Calculated properties

[DFT-r2SCAN] Ca2Au3Al4Si (P-4m2): real part of the dielectric function at 633 nm = -6.8, imaginary part of the relative permittivity at 633 nm = 16